Simulation summary

the reaction Co(tmeda)Cl2* → CoCl2* + tmeda* on Si-terminated CoSi2(111) precovered with 8.1 H per nm² (1.49 nm² cell, tmeda: tetramethylethylenediamine) was studied in rev-vdW-DF2 (remark: this method missed its lab check on clean surfaces' barriers; an adsorbed state may be short-lived; it may split as it lands; the layer has a lower arrangement that the search missed), where its activation energy from the adsorbed reactant equals 0.70 eV. the reaction Rh(hfac)(CO)2* → Rh(hfac)(CO)* + CO* on Rh(100) (hfac: hexafluoroacetylacetonate) was studied in RPBE//rev-vdW-DF2 (remark: this method puts whole depositions too far uphill), where its reaction energy E_rxn, non-interacting separate adsorbates equals -0.20 eV. An As atom (bonded to 1 Ga at 2.45 Å, 1 Al at 2.59 Å and 1 In at 2.67 Å; 2.3 Å from the defect's centre; 0.8 Å into the In0.5Ga0.5As from the interface) at an As dangling bond (backed by one Al, one Ga and one In) with added OH (charge -2; 0.1 Å into the In0.5Ga0.5As from the interface) in a stack of Al2O3 on As-terminated In0.5Ga0.5As(001) was studied in HSE06 ΔSCF (remark: atoms' shifts narrowly missed their lab check; one small model of the interface; the alloy is an ordered stand-in; the passivant doesn't stay bonded at the defect; the defect has rebonded away from its first site), where its EB(As 3d) − ⟨EB⟩(As 3d inside defect-free In0.5Ga0.5As) equals -0.82 eV. Within RPBE, Nb solute at the (11-23)[1-100] symmetrical tilt grain boundary in hcp Ru (one impurity atom per 0.83 nm²) (remark: only its sign in r2SCAN was checked against measurements) is found to have a Rice-Wang strengthening energy per solute atom (positive = strengthening, negative = embrittling), solute left at its as-cleaved site of 0.33 eV. Within r2SCAN+rVV10, the etch step (*NH)2(*O)SiF + HCl(g) → (*NH)2SiClF + *OH (HCl breaking the Si-O back bond) on amorphous Si2N2O surface with 1.7 NH2/nm², 3.4 OH/nm² and 3.4 NH/nm² (cleaving the 1.64 Å bond of the Si initially bound to F, O, N and N at 1.59, 1.64, 1.69 and 1.71 Å, respectively, 1.18 nm² slab cell) (remark: one patch of a glass that a learned potential made; one site of one small amorphous model; the surface is metastable, as it has a lower form; so low a frequency is only rough) is found to have a TS imag. freq. (lower limit) of 60 1/cm. Within DFT (PBEsol), Mo migration along the Ti-terminated Rh(111)/TiN(111) coincidence interface (16:13 surface unit cells, twist angle 13.9°, in-plane strain in TiN of -0.4% and -0.4%) (remark: the same calculation in r2SCAN missed its lab check; an idealized interface) is found to have a substitutional molybdenum energy relative to the most stable molybdenum state there of 0.00 eV. Within ωB97M(2) with measured sublimation enthalpies, the reaction Co(iPr-amd)2(g) + 24 N2O(g) → Co(s) + 12 CO2(g) + 4 HCN(g) + 15 H2(g) + 24 N2(g) (iPr-amd: N,N'-diisopropylacetamidinate) (remark: the same calculation in ωB97M-V missed its lab check) is found to have a ΔrH(298 K) of -62.09 eV. Within DFT (r2SCAN), a single interstitial Rh atom in a-Zn2SiO4 (charge: 0, configurational average over supercells) (remark: a learned potential made the glass) is found to have a Rh Bader charge, transition-state configuration of migration of 0.17 e, a total magnetic moment at the transition state of migration of 1 μB, a dNN(Rh) at the migration transition state of 2.08 Å and a distortion energy of the amorphous matrix at the saddle point for migration of 2.03 eV. Within r2SCAN+rVV10, ZrO2 in the antipolar Pbca structure, dual-substituted on the cation sublattice with 9.38% Y and 9.38% V (unstressed, disorder represented by a single Zr26Y3V3O64 quasirandom cell) is found to have an average Bader charge of Y of 2.25 e, an average Bader charge of Zr of 2.68 e, an average Bader charge of V of 2.34 e and an average Bader charge of O of -1.30 e. A complex of a sulfur vacancy defect and a hydrogen interstitial defect in zinc-blende ZnS (#216) (charge -1, atom: S with 4 Zn at 2.31 to 2.69 Å, 3.6 Å from the defect) was studied in r2SCAN ΔSCF (remark: such values missed their lab check, which had only other elements), where its S 2p core-electron binding energy shift (ΔCEBE) relative to the pristine lattice equals -0.59 eV, its initial-state contribution to the S 2p core-level shift relative to the perfect crystal equals -0.50 eV and its final-state contribution to the S 2p core-level shift relative to the perfect crystal equals -0.09 eV. the transition state in the aqueous oxidation of the Ge-H bond of GeH(SiH3)2-H (a cluster model of SiGe) by H2O2 with HCl (3 further explicit waters, etchant at 1 mol/L, its parts already together, one-step oxidation; at this point: Ge-O forms, H-O forms, Ge-H breaks and O-O breaks) was studied in ωB97M-V/SMD//B3LYP-D4, where its Wiberg bond index of the Ge–H bond to the leaving group equals 0.70, its IAO partial charge of the central Ge equals 0.11 e, its IAO-derived partial atomic charge on the H being displaced equals 0.00 e and its Wiberg bond index (WBI) for the incipient Ge–O bond equals 0.11. Within hybrid DFT (HSE06), a complex of lithium on the magnesium site and a magnesium vacancy defect in magnesium monoxide (charge -1, spin 1, about C2v symmetry, nucleus: Mg with 6 O at 2.03 to 2.15 Å, 2.1 Å from the atom with the most spin, mean of 2 alike) (remark: the isotropic part lacks core polarization) is found to have a ²⁵Mg isotropic hyperfine coupling constant of 1.26 MHz and an anisotropic ²⁵Mg hyperfine coupling constant b (A∥ = a + 2b) of -0.14 MHz. A complex of a substitutional gold dopant and a sodium interstitial defect in elemental silicon (charge +1, spin 1/2, about Cs symmetry, nucleus: Na with 9 Si at 2.52 to 2.84 Å and 1 Au at 2.68 Å, part of the defect, 4.47 Å from the atom with the most spin) was studied in hybrid DFT (HSE06) (remark: the ground state is unsure; the isotropic part lacks core polarization), where its principal component of the sodium-23 hyperfine interaction closest to zero equals 0.79 MHz, its ²³Na A-tensor eigenvalue with the second-largest absolute value equals 1.00 MHz and its A(²³Na) principal component of largest magnitude equals 2.67 MHz. Within DFT (r2SCAN), an H atom (of a hydroxyl; nearest O at 0.969 and 2.52 Å; its O has Zn at 1.96 Å (which has 4 O), Zn at 2.01 Å (4 O)) at interstitial H (charge -1; as a hydroxyl; nearest metals Ga at 2.3 Å, Zn at 2.3 Å, Zn at 2.6 Å, Zn at 2.7 Å and Zn at 2.8 Å) in In-Ga-Zn oxide (amorphous, 1:3:6 metal atomic ratio) (remark: such values missed their lab check, which had only other elements; a learned potential made the glass; metals trap two of the electrons, and in HSE06 such forms are almost never as stable as charge +1) is found to have a ²H quadrupolar coupling constant (C_Q) of 0.284 MHz and an electric field gradient asymmetry parameter of 0.01. Bismuth on the aluminum site in corundum (aluminium oxide) (total magnetic moment 0 μB for q = 0 and 1 μB for q = -1) was studied in DD-r2SCAN + one-dimensional multiphonon theory with HSE06 coupling (remark: from an extrapolated curve; depends on where the coupling is taken; such values missed their lab check badly, and real capture can be far faster), where its direct NMP electron capture cross section, 300 K, charge state 0 equals 1e-17 cm². Si3H8* → SiH3SiH2SiH2* + H* on Si-terminated NbSi2(10-12) with 13.7 Si/nm² preadsorbed (A = 1.53 nm²) was studied in rev-vdW-DF2 (remark: this method missed its lab check on clean surfaces' barriers; the layer has a lower arrangement that the search missed; it binds differently on the clean surface), where its transition-state destabilization relative to the clean surface, both energies referenced to the gas (positive = less stable) equals 1.60 eV.